According to r²SCAN, CsInHf₇O₁₆ [P1, triclinic] has a magnetization M of 0.0 μB/atom.